DFT results

triclinic Na4CuPdF8 (No. 2), +2.4% biaxial strain in the (001) plane, other dimensions held / MACE-MPA-0+D3(BJ) (machine-learned potential) / elastic strain energy 4.144 meV per atom / half-trace of the in-plane stress tensor (compression negative) 1.980 GPa